Computed values

hexagonal LiBeSi (space group P63/mmc) / GGA-PBE / V/N 12.6 Å³ per atom
hexagonal ScAlCS (space group P63mc) / r²SCAN / V/N 14.9 Å³ per atom
Zr-FER (silica framework with 0 Ge) / our DFT code (PBE-D4) / CH3CN binding energy (BE) 111 kJ mol⁻¹ / ρ 1.84 g/cm³ / PLD 4.2 Å
BiPO4 (space group I41/a) / DD-r²SCANH with spin-orbit coupling / DD-r2SCANH minimum direct gap minus fundamental gap 0.02 eV
SiC: 4H-SiC with 1 C, 2 N and 1 P added, and 3 Si removed, structure de6a53 / r²SCAN / E_rel (start = 0) -1.76 eV
monoclinic Ba5Ta2O10 (space group Pm) / r²SCAN / calculated band-gap energy 3.30 eV
Mg-doped AlAs (1.2×10¹⁶ cm⁻³) under +0.44% strain / VASP (PBEsol) / EB 75.0 meV / root-mean-square radius √⟨r²⟩ 1.74 nm / freeze-out temp. 158 K
tetragonal BaSm2PdO5 (space group P4/mbm) / r²SCAN / incompressibility 140 GPa
orthorhombic CsCu2Br3 (space group Cmcm) / r²SCAN+rVV10 / ρ 4.95 g/cm³ / signed distance to the hull of all other phases (positive above) 1 meV per atom / atomisation energy per atom 3.18 eV/atom
Si: silicon with 1 Ge and 1 Sb added, and 3 Si removed, in charge state −1, structure e40f38 / our DFT code (PBEsol) / E_rel (start = 0) -1.20 eV
Te2O3F2 (space group P-1) / r²SCAN+rVV10 / E_f -1.57 eV/atom
cubic Sr2CoVO6 (space group Fm-3m) / r²SCAN+U / ρ 5.81 g/cm³
triclinic YBi3(AsO4)4 (space group P1) / DD-r²SCANH with spin-orbit coupling / calculated band-gap energy 5.40 eV
hexagonal ZnO (space group P63mc) / a learned potential, on slabs that it relaxed and DFT didn't / average surface energy of the equilibrium crystal shape from slabs relaxed with a machine-learned potential rather than DFT 1.61 J/m2 / area fraction of the dominant facet family in the Wulff shape (MLIP-relaxed slabs, no DFT relaxation) 36 % / Wulff shape flatness (MLIP-relaxed slabs, no DFT relaxation) 1 / elongation of the Wulff construction from slabs optimized with a machine learning interatomic potential but not with DFT 2.09 / Wulff shape sphericity (MLIP-relaxed slabs, no DFT relaxation) 0.89
rhombohedral GaAlO3 (space group R-3) / r²SCAN / ρ 5.30 g/cm³ / signed distance to the hull of all other phases (positive above) 13 meV per atom / atomisation energy per atom 5.68 eV/atom
Ca2PbI6 (space group P-31m), (0001) surface / rev-vdW-DF2 / ionization potential (IP) 6.56 eV
monoclinic PoOCl2 (space group P21/m) / DD-r²SCANH with spin-orbit coupling / DD-r2SCANH minimum direct gap minus fundamental gap 0.02 eV
DyCo4B4 (space group P42/nmc) / r²SCAN / ρ 8.51 g/cm³ / signed distance to the hull of all other phases (positive above) 11 meV per atom / density of states at the Fermi energy 0.35 per eV per atom
tetragonal CaPdF4 (space group I4/mcm) / r²SCAN / magnetization M 0.00 μ_B/atom
orthorhombic TlGaF4 (space group Cmcm) / r²SCAN / ε_elec from r2SCAN 2.88
cubic Cs2NaTlF6 (space group Fm-3m) / r²SCAN, averaged at 300 K / avg. mh* 17.31 m_0
monoclinic Sr2BiGaO6 (space group P21/c) / DD-r²SCANH with spin-orbit coupling / calculated band-gap energy 2.55 eV
Y2Ti5AlSi2 (space group I4/mmm) / r²SCAN / magnetization M 0.08 μ_B/atom
orthorhombic KPb4LaF12 (space group Cmmm) / r²SCAN / ρ 6.62 g/cm³ / atomisation energy per atom 4.52 eV/atom
tetragonal CdBr (space group I4/mmm) / a fit to the RPA's screening (on r²SCAN's bands) / range-separation parameter 1.21 Å⁻¹
LaAl3Ge (space group I4mm), (110) surface / GGA-PBE / work function 3.73 eV
cubic K2SnCl6 (space group Fm-3m) / r²SCAN+rVV10 / ρ 2.82 g/cm³ / signed distance to the hull of all other phases (positive above) 6 meV per atom / atomisation energy per atom 3.25 eV/atom [experiment: density 2.71 g/cm³ (cubic)]
GaAlF6 (space group R-3) / r²SCAN / E_f -3.38 eV/atom
trigonal Os6B6H (space group P31m), NM calculation / r²SCAN / ρ 15.81 g/cm³ / atomisation energy per atom 6.92 eV/atom / density of states at the Fermi energy 0.21 per eV per atom
trigonal Hf5Cd2Sn3B6 (space group P3m1) / r²SCAN / magnetization M 0.00 μ_B/atom
tetragonal AgTaF6 (space group P42/mcm) / HSE / calculated band-gap energy 5.53 eV
rhombohedral AlVO4 (space group R32) / r²SCAN+rVV10 / energy separation to the next band at the valence band maximum 0.08 eV / smallest splitting between the lowest and next conduction bands near the conduction band minimum 0.00 eV / minimum splitting between the top two valence bands near the VBM 0.00 eV